First-principles data

## Ta/1T-TiS<sub>2</sub> monolayer with one upper-face S monovacancy (one Ta atom, no substrate), where it lands from above
r2SCAN+rVV10 results
remark: this method missed its lab check; the atom pulls one of the sheet's from its place
z (mid-plane of the sheet = 0): 2.23 angstrom

## ZrO<sub>2</sub>:Yb (Pca2₁, 12.5% cation-site substitution, 3.12% of O sites vacant for charge balance), stress-free, one quasi-random Zr28Yb4O62 cell
hybrid DFT (HSE06) results
remark: not checked against measurements; the polar phase is strongly distorted
mean optical dielectric constant: 4.53